CH3CH2CH3* on Ir(111) was studied in detailed balance with unit sticking on r2SCAN+rVV10//rev-vdW-DF2 (remark: the same calculation in rev-vdW-DF2 missed its lab check on binding energies), where its log10(k_des/s⁻¹) at 200 °C equals 9.7, its log10(k_des/s⁻¹) at 300 °C equals 10.6 and its log10(k_des/s⁻¹) at 400 °C equals 11.2.

Within detailed balance with unit sticking on optB88-vdW//rev-vdW-DF2, HF adsorbed on tetragonal MoSi2(110) with mixed Mo/Si termination (remark: the same calculation in rev-vdW-DF2 missed its lab check on binding energies) is found to have a log10(k_des/s⁻¹) at 200 °C of 10.9, a log10(k_des/s⁻¹) at 300 °C of 11.5 and a log10(k_des/s⁻¹) at 400 °C of 11.8.

Within detailed balance with unit sticking on RPBE//rev-vdW-DF2, CH3 adsorbed on Co/Si-terminated CoSi(100) (remark: the same calculation in rev-vdW-DF2 missed its lab check on binding energies) is found to have a log10(k_des/s⁻¹) at 200 °C of -1.1, a log10(k_des/s⁻¹) at 300 °C of 1.9 and a log10(k_des/s⁻¹) at 400 °C of 4.1.

AlCp adsorbed on Al-terminated Al3Ti(110) was studied in detailed balance with unit sticking on optB88-vdW//rev-vdW-DF2 (remark: the same calculation in rev-vdW-DF2 missed its lab check on binding energies), where its log10(k_des/s⁻¹) at 200 °C equals -2.8, its log10(k_des/s⁻¹) at 300 °C equals 0.4 and its log10(k_des/s⁻¹) at 400 °C equals 2.7.

C2H2 adsorbed on Si-terminated CoSi2(111) was studied in detailed balance with unit sticking on optB88-vdW//rev-vdW-DF2 (remark: the same calculation in rev-vdW-DF2 missed its lab check on binding energies), where its log10(k_des/s⁻¹) at 200 °C equals -7.3, its log10(k_des/s⁻¹) at 300 °C equals -3.0 and its log10(k_des/s⁻¹) at 400 °C equals 0.0.

Within detailed balance with unit sticking on optB88-vdW//rev-vdW-DF2, C2H2 on the Si-terminated IrSi(011) surface (axes b < a < c) (remark: the same calculation in rev-vdW-DF2 missed its lab check on binding energies) is found to have a log10(k_des/s⁻¹) at 200 °C of -4.2, a log10(k_des/s⁻¹) at 300 °C of -0.5 and a log10(k_des/s⁻¹) at 400 °C of 2.2.

the CH3OH–ScSi(010) adsorption system (scandium/silicon surface termination, Miller indices in the c < a < b setting) was studied in detailed balance with unit sticking on RPBE//rev-vdW-DF2 (remark: the same calculation in rev-vdW-DF2 missed its lab check on binding energies; the program warned about an electronic state), where its log10(k_des/s⁻¹) at 200 °C equals 11.3, its log10(k_des/s⁻¹) at 300 °C equals 12.0 and its log10(k_des/s⁻¹) at 400 °C equals 12.5.

SiH2I2 on Si-terminated Mo3Si(110) was studied in detailed balance with unit sticking on rev-vdW-DF2 (remark: this method missed its lab check on binding energies; some starts fell apart, so it may be short-lived), where its log10(k_des/s⁻¹) at 200 °C equals -2.1, its log10(k_des/s⁻¹) at 300 °C equals 1.3 and its log10(k_des/s⁻¹) at 400 °C equals 3.6.